Calculated properties

Cu₃TaTi₄ (P4/mmm); MACE-MPA-0 (machine-learned potential); bulk modulus 124 GPa
ScGaWO6 (P-31c), on the lattice of ScInWO6; DFT-PBEsol; lowest optical phonon at the zone centre (negative if imaginary) -74.88 cm⁻¹
BaHPSr (P6₃mc); HISS; computed band gap 2.7 eV
IrMgTlZr (F4̄3m), on the lattice of MgZrIrAl; SG4; computed band gap 0.9 eV